Calculated properties

PBE0 gives Ga6Al5InAs3Sb9 [Cm] (remark: doubtful: it includes the strain energy of another functional's geometry) an alloy formation enthalpy from the R3m parent compounds Ga2Al2AsSb3 and Ga2In2AsSb3 of -4.873 meV atom⁻¹.